Computed values

- NiCu [R-3m]: GGA-PBEsol magnitude of the current spin polarization 0.0 %